DFT results

rev-vdW-DF2//r2SCAN+rVV10 gives α-quartz SiO2(10-10) with 7.6 vicinal silanols per nm², after replacing 7.6 OH per nm² by F (1.31 nm² cell) a ΔE$_{vac}$ vs. the unmodified surface (referenced to the potential deep in the slab) of 0.86 eV. HSE06//r2SCAN+rVV10 predicts that initially bare Si(100), with buckled dimers (p(2×2)), after adsorbing 6.8 N per nm² (1.18 nm² cell) (remark: a rebuilt layer, which a real surface needn't reach; r2SCAN+rVV10 missed its lab check on level shifts) has a ΔE$_{vac}$ vs. the unmodified surface (referenced to the potential deep in the slab) of 0.24 eV.